rSCAN predicts that monoclinic AgAlSiS4 (C2, no. 5) (remark: doubtful) has a conduction-band effective mass of 0.40 m_e. TASK predicts that trigonal CaBePH (P3m1, no. 156) has a conduction-band effective mass of 0.51 m_e. DFT-LDA predicts that hexagonal CaPtO3 (P6322, no. 182) (remark: doubtful) has a conduction-band effective mass of 1.69 m_e. rev-vdW-DF2 predicts that orthorhombic Mo3WTe8 (Imm2, no. 44) (remark: doubtful) has a conduction-band effective mass of 0.48 m_e. mBJ predicts that monoclinic BaSiSb2O8 (C2/m, no. 12) (on the lattice of BaSiP2O8) has a conduction-band effective mass of 0.63 m_e. LAK predicts that monoclinic Nb3VS10 (Pm, no. 6) (remark: doubtful) has a conduction-band effective mass of 1.46 m_e. GGA-PBEsol predicts that tetragonal Li2ZnGeS4 (I-42m, no. 121) (remark: doubtful) has a conduction-band effective mass of 0.27 m_e. BEEF-vdW predicts that orthorhombic LaInHgTe3 (Cmcm, no. 63) has a conduction-band effective mass of 0.33 m_e.